Calculated properties

AlB<sub>3</sub>N<sub>4</sub> (No. 115), ε<sub>biax</sub> = +3.6% in the (001) plane by SG4 → atomic volume 7.2 Å³ per atom
Nb<sub>2</sub>AlC (No. 166) by r²SCAN → atomic volume 14.8 Å³ per atom
ScHfAu<sub>2</sub> (No. 225) by vdW-DF3-opt2 → atomic volume 19.1 Å³ per atom
SrCaSn<sub>2</sub>N<sub>4</sub> (No. 99) by r²SCAN → atomic volume 16.2 Å³ per atom